## Mg2GeO4 [Pnma]
r2SCAN meta-GGA results
splitting of the top two valence bands: 0.00 eV

## K3Y2BiS6 [C2/m]
r2SCAN+rVV10 results
splitting of the top two valence bands: 0.28 eV

## NaFeAlH6 [P312]
r2SCAN meta-GGA results
splitting of the top two valence bands: 0.14 eV

## Rb2CuRhCl6 [Fm-3m]
r2SCAN meta-GGA results
splitting of the top two valence bands: 0.00 eV

## C16H13N3O3 [R3]
r2SCAN+rVV10 results
splitting of the top two valence bands: 0.01 eV

## CsTl(HF2)2 [I422]
r2SCAN meta-GGA results
splitting of the top two valence bands: 1.31 eV

## Fr3KH4 [Cmmm]
r2SCAN+rVV10 results
splitting of the top two valence bands: 0.17 eV

## CsZn2TlSb2 [P-3m1]
r2SCAN+rVV10 results
splitting of the top two valence bands: 0.07 eV